First-principles data

PaN (Fm-3m) by rev-vdW-DF2 → formation energy from the elements -1.83 eV per atom
Mo3 O12 W1, atomically thin sheet, under an in-plane biaxial strain of +1% by DFT-LDA → conduction-band effective mass 0.65 mₑ
MgCdZn2O4 (Pm) by MACE-MPA-0 (machine-learned potential) → atomic volume 13.4 Å3/atom
Pt2 Si2 Th1 (P4/nmm, tetragonal) by CHGNet 0.3.0 (machine-learned potential) → lowest zone-center optical phonon frequency (negative if imaginary) 10.66 cm⁻¹
Al4 As2 N1 P1 (R3m, rhombohedral) by GGA-PBEsol → formation energy from the elements -0.44 eV per atom
Ga5 In1 S2 Se4 (Cm, monoclinic), +2.4% (100) biaxial strain by PBE+D3 → conduction-band effective mass 0.12 mₑ
O6 Pb1 Sn1 Ti2 (P4/mmm, tetragonal), pressurized to 3 GPa by GGA-PBEsol → harmonic mean of the directional hole effective masses 0.370 mₑ
Co1 Li6 Mn2 O6 (C2/c, monoclinic) by PBE+U → a-axis lattice constant 11.77 Å, lattice constant b 10.51 Å, lattice constant c 5.419 Å, lattice parameter β (conventional cell) 114.1 deg
Hf1 N2 Zr1 (P4/mmm, tetragonal) by RPBE → formation energy from the elements -1.53 eV per atom
Cu3 Sc1 Se3 (R-3, rhombohedral), +3% (0001) biaxial strain by GGA-PBEsol → atomic volume 18.6 Å3/atom
Ge1 N4 Si2 (P21/m, monoclinic) by revPBE (remark: doubtful: it includes the strain energy of another functional's geometry) → formation energy from the elements -0.51 eV per atom
C2 Co6 Ti1 Zn1 (P4/mmm, tetragonal) by MACE-MPA-0 (machine-learned potential) → atomic volume 10.4 Å3/atom
O8 Si1 W1 Y2 (I-4, tetragonal), uniaxially strained by +1% along [001] by GGA-PBEsol → atomic volume 11.5 Å3/atom
O9 Ru2 Sn1 Sr3 (P4/mmm, tetragonal), +2% (110) biaxial strain by GGA-PBE → calculated band gap Eg 0.00 eV
N3 Ti1 Zr2 (C2/m, monoclinic) by GGA-PBEsol → atomic volume 11.0 Å3/atom
Cu1 Pd1 Sn8 (C222, orthorhombic) by MACE-MPA-0 (machine-learned potential) → lowest zone-center optical phonon frequency (negative if imaginary) 28.98 cm⁻¹
TaNbC2 (P-6), on the lattice of TaNbN2 by DFT-LDA → electronic density of states near the Fermi level (within about 0.4 eV) 0.569 states/eV per atom
Na3Co3GeO8 (P2/m) by SevenNet-l3i5 (machine-learned potential) → atomic volume 10.5 Å3/atom
C2 Hf1 Zr1 (R-3m, rhombohedral), pressurized to 2.5 GPa by GGA-PBE → volume strain εV -1.055 %
titanium monoaluminide (Cmmm, orthorhombic), keeping the MoAl lattice by r²SCAN → calculated band gap Eg 0.00 eV [lab value: unstrained TiAl (phase not stated): band gap 0 eV (metallic, no gap)]
BaAl4 (I4/mmm) by r2SCAN+D3(BJ) → electronic density of states near the Fermi level (within about 0.2 eV) 0.243 states/eV per atom
Mg4 Na1 Sc1 (F-43m, cubic) by GGA-PBE → electronic density of states near the Fermi level (within about 0.2 eV) 0.868 states/eV per atom
Ga1 In4 P5 (Imm2, orthorhombic), uniaxially strained by -3.6% along [001] by r²SCAN → calculated band gap Eg 1.12 eV [lab value: unstrained Ga0.2In0.8P (alloy, F-43m): band gap 1.54 eV (single crystal, 300 K, direct, absorption)]
alpha-PbO2-type tin(IV) oxide by GGA-PBEsol (remark: without LO-TO splitting) → highest optical phonon frequency at Γ 713 cm⁻¹ [lab value: SnO2 (rutile, P42/mnm): highest zone-centre phonon 777 cm⁻¹ (single crystal, B2g mode)]
Ag1 Al1 Cu2 (Fm-3m, cubic) by EAM (force field) → atomic volume 14.5 Å3/atom
Bi1 Sb1 V3 (R-3m, rhombohedral), +0.5% (0001) biaxial strain by PET-OMat-S (machine-learned potential) → strain energy per atom 0.303 meV per atom, average of the two in-plane principal stresses (tension taken as positive) 0.508 GPa
B4P2AsSb (Cm) by GGA-PBE → mean bond length between the B site and its 4 nearest neighbours 2.083 Å
Co1 P2 Pt1 W2 (Pmn21, orthorhombic), -1% (001) biaxial strain by GGA-PBE → a-axis lattice constant 3.923 Å, lattice constant b 5.764 Å, lattice constant c 7.104 Å, mass density 14.14 g cm⁻³, mean nearest-neighbour (NN) spacing 2.258 Å, shortest Co–X distance (X in the first shell) 2.172 Å
2H-CuAlO2 (P63/mmc), -4.5% uniaxial strain along [0001], other dimensions held by rigid-ion Morse (force field) → lowest zone-center optical phonon frequency (negative if imaginary) -165.4 cm⁻¹
Hg6 S1 Se5 (P3m1, trigonal), keeping the Cd6SSe5 lattice by GGA-PBEsol (remark: doubtful) → elastic tensor component C44 10.82 GPa, νH 0.406, longitudinal acoustic velocity (polycrystalline average) 3.027 km/s, polycrystalline transverse sound velocity 1.201 km/s, Debye temperature ΘD from the average sound velocity 134.2 K
Ge2 Pb1 Se3 (P-3m1, trigonal), +1.6% (0001) biaxial strain by MACE-MPA-0 (machine-learned potential) → atomic volume 25.3 Å3/atom
As2 Se4 Sn1 (I-4m2, tetragonal) by r²SCAN → calculated band gap Eg 0.00 eV